Computed values

* LiPaTiO₅ (C2/c): r2SCAN minimum Ti–O interatomic distance 1.81 Å, minimum Li–O interatomic distance 1.95 Å, minimum Pa–O interatomic distance 2.14 Å